{"compound": "GaAlCu2O4", "space_group": "P-3m1", "system": "-1% biaxial strain in the (0001) plane", "method": "PBE", "remark": "doubtful", "hole mass (harmonic mean over directions) [m_e]": 4.051, "mean in-plane stress, positive in tension [GPa]": -2.855}